Relaxed structures from a DFT study of F on O's site next to a vacancy of O in La2O3 (P-3m1); on the O site with 6 La at a mean 2.73 Å and the O site with 4 La at a mean 2.39 Å

They can include metastable forms, forms that only their symmetry keeps from distorting, and reference structures, such as a clean host or a free molecule. Many lattices were held, and may come from another functional. Learned potentials proposed many of the starting structures, and made any amorphous part.

A supercell with the defect (1 F, 48 La and 70 O atoms, charge -3, net moment 2 μB), relaxed in HSE06:
119
Lattice="0 13.6321 0 11.8057 -6.816 0 0 -6.816 -12.254" pbc="T T T"
O 9.747 -10.16 -12.219
O 7.915 -6.788 -12.211
O 11.803 -6.596 -12.156
O 5.929 -3.455 -12.207
O 9.85 -3.385 -12.22
O 2.032 -3.333 -12.235
F 11.796 -0.194 -12.229
O 7.782 -0.086 -12.153
O 3.898 0.059 -12.192
O 1.967 3.436 -12.214
O 5.898 3.373 -12.215
O 4.052 -6.951 -12.134
La 9.823 -7.913 -10.762
La 3.93 -4.553 -10.781
La 0.001 -4.424 -10.81
La 1.981 -1.092 -10.764
La 5.901 -1.145 -10.755
La 7.881 2.266 -10.767
La 5.9 -7.966 -10.736
La 7.854 -4.568 -10.719
La 9.771 -1.187 -10.715
La 3.951 2.245 -10.705
La 0 2.279 -10.698
La 2.047 5.626 -10.716
O 1.919 -5.705 -10.195
O 9.893 1.115 -10.182
O 7.883 -9.093 -10.081
O 11.804 -9.032 -10.123
O 5.899 -5.69 -10.073
O 3.924 -2.274 -10.102
O 7.863 -2.307 -10.058
O 5.903 1.129 -10.065
O 0.002 4.588 -10.058
O 9.833 -5.648 -10.022
O 1.977 1.165 -10.013
O 3.949 4.505 -10.028
O 3.905 -4.559 -8.363
O 0.006 -4.497 -8.361
O 5.912 -7.958 -8.309
O 9.833 -7.935 -8.319
O 7.849 -4.564 -8.28
O 1.97 -1.123 -8.317
O 5.903 -1.149 -8.336
O 9.816 -1.132 -8.316
O 3.954 2.252 -8.251
O 7.899 2.253 -8.346
O 1.99 5.685 -8.306
O 0.005 2.297 -8.228
La 11.799 -9.053 -7.657
La 3.936 -2.269 -7.665
La 9.878 1.152 -7.692
La 7.88 4.535 -7.656
La 1.938 7.962 -7.684
La 5.871 -5.694 -7.647
La 9.825 -5.673 -7.599
La 7.855 -2.291 -7.624
La 11.804 -2.233 -7.615
La 1.987 1.13 -7.592
La 5.923 1.108 -7.635
La 3.956 4.536 -7.601
O 11.787 0.11 -6.291
O 11.794 -6.977 -6.162
O 7.852 -6.845 -6.164
O 1.968 -3.451 -6.159
O 5.846 -3.406 -6.167
O 9.677 -3.331 -6.17
O 4.003 -0.092 -6.217
O 5.984 3.432 -6.156
O 9.838 3.38 -6.181
O 3.989 6.851 -6.171
O 7.821 0.009 -6.147
O 2.096 3.486 -6.142
La 0.002 9.028 -4.656
La 9.892 -7.939 -4.587
La 3.922 -4.555 -4.617
La 7.879 -4.5 -4.603
La 1.92 -1.173 -4.591
La 9.762 -1.161 -4.598
La 5.845 -1.107 -4.61
La 0.045 2.308 -4.583
La 3.894 2.346 -4.561
La 7.869 2.281 -4.616
La 2.009 5.594 -4.557
La 5.975 5.715 -4.605
O 11.754 -2.136 -4.158
O 9.761 -5.703 -4.063
O 2.07 1.036 -4.141
O 7.783 -2.249 -3.959
O 5.911 1.149 -3.963
O 9.829 1.142 -3.984
O 11.789 4.448 -3.964
O 4.062 4.612 -3.972
O 1.97 7.941 -3.981
O 5.894 7.97 -3.958
O 3.923 -2.285 -3.947
O 7.904 4.544 -3.942
O 7.822 -4.574 -2.155
O 9.842 -1.084 -2.159
O 7.889 2.277 -2.162
O 11.802 2.274 -2.199
O 3.929 9.092 -2.163
O 1.982 -1.146 -2.124
O 5.911 -1.14 -2.149
O 4.011 2.21 -2.121
O 5.902 5.686 -2.133
O 9.82 5.68 -2.115
O 1.946 5.771 -2.125
La 1.903 1.25 -1.669
La 9.867 -5.603 -1.64
La 0.023 4.405 -1.646
La 3.834 4.492 -1.556
La 11.804 4.522 -1.578
La 3.945 -2.255 -1.508
La 7.937 -2.304 -1.536
La 5.944 1.116 -1.513
La 9.864 1.139 -1.519
La 7.856 4.554 -1.504
La 5.872 7.941 -1.511
La 1.949 7.976 -1.514

A supercell with the defect (1 F, 48 La and 70 O atoms, charge -3), relaxed in HSE06:
119
Lattice="0 13.6321 0 11.8057 -6.816 0 0 -6.816 -12.254" pbc="T T T"
O 3.985 -6.908 -12.173
O 7.94 -6.773 -12.217
O 5.958 -3.435 -12.173
O 9.86 -3.35 -12.216
O 7.821 -0.092 -12.173
O 3.865 0.043 -12.217
O 0 0.298 -12.156
O 5.847 3.381 -12.173
O 1.945 3.467 -12.216
F 0.002 6.623 -12.189
La 9.819 -7.88 -10.763
La 3.929 -4.559 -10.775
La 0 -4.425 -10.788
La 1.986 -1.064 -10.762
La 7.877 2.257 -10.775
La 5.897 -7.982 -10.749
La 7.842 -4.559 -10.72
La 5.908 -1.166 -10.75
La 9.782 -1.188 -10.671
La 0 2.306 -10.668
La 3.963 2.257 -10.72
La 2.024 5.628 -10.671
O 1.917 -5.704 -10.164
O 0 -2.186 -10.166
O 9.888 1.112 -10.164
O 7.888 -9.094 -10.117
O 5.884 -5.708 -10.098
O 3.918 -2.278 -10.118
O 5.922 1.108 -10.099
O 9.832 -5.624 -10.011
O 7.867 -2.295 -10.024
O 1.973 1.191 -10.012
O 3.939 4.522 -10.023
O -0.001 4.607 -10.026
O 3.919 -4.554 -8.364
O 0 -4.438 -8.416
O 7.887 2.263 -8.364
O 5.927 -7.963 -8.329
O 9.826 -7.931 -8.344
O 7.805 -4.577 -8.321
O 1.98 -1.115 -8.343
O 5.88 -1.148 -8.329
O 4 2.238 -8.321
O 9.824 -1.134 -8.227
O 0 2.328 -8.165
O 1.982 5.682 -8.227
La 5.867 -5.706 -7.651
La 3.922 -2.277 -7.67
La 0 -2.194 -7.678
La 5.938 1.111 -7.651
La 9.892 1.182 -7.68
La 7.884 4.539 -7.669
La 1.913 7.998 -7.68
La 9.794 -5.653 -7.595
La 7.83 -2.313 -7.599
La 2.012 1.163 -7.595
La 3.976 4.503 -7.599
La 0 4.594 -7.519
O 0 7.172 -6.344
O 7.863 -6.859 -6.164
O 9.53 -3.484 -6.19
O 1.977 -3.418 -6.181
O 5.824 -3.399 -6.168
O 0 -0.182 -6.153
O 3.942 -0.042 -6.164
O 2.276 3.332 -6.19
O 5.981 3.417 -6.167
O 9.828 3.399 -6.181
O 7.786 0.009 -6.113
O 4.02 6.824 -6.113
O 0 4.665 -4.867
La 0 9.049 -4.66
La 9.876 -7.978 -4.601
La 3.946 -4.543 -4.604
La 7.93 -4.496 -4.56
La 1.929 -1.162 -4.601
La 9.755 -1.179 -4.585
La 5.839 -1.096 -4.593
La 0 2.325 -4.59
La 3.876 2.32 -4.56
La 7.859 2.273 -4.604
La 2.051 5.636 -4.585
La 5.967 5.719 -4.594
O 9.789 -5.781 -4.02
O 2.017 1.035 -4.02
O 9.824 1.141 -3.983
O 1.982 7.957 -3.982
O 3.912 -2.273 -3.925
O 7.754 -2.221 -3.948
O 5.908 1.15 -3.93
O 7.893 4.543 -3.925
O 4.052 4.594 -3.948
O 5.898 7.967 -3.93
O 0 11.304 -3.948
O 9.907 -1.054 -2.157
O 7.889 2.287 -2.152
O 1.898 5.762 -2.156
O 0 9.107 -2.21
O 3.917 9.103 -2.152
O 7.792 -4.586 -2.095
O 1.954 -1.127 -2.123
O 5.91 -1.137 -2.119
O 4.014 2.23 -2.095
O 5.895 5.679 -2.119
O 9.852 5.689 -2.123
La 9.83 -5.594 -1.629
La 7.985 -2.305 -1.559
La 1.976 1.222 -1.63
La 3.821 4.51 -1.559
La 0 11.325 -1.554
La 3.931 -2.247 -1.495
La 5.958 1.118 -1.501
La 9.876 1.159 -1.519
La 0 4.382 -1.534
La 7.875 4.568 -1.495
La 5.848 7.934 -1.502
La 1.93 7.975 -1.518
O 9.804 -3.373 -0.001
O 2.001 3.443 0
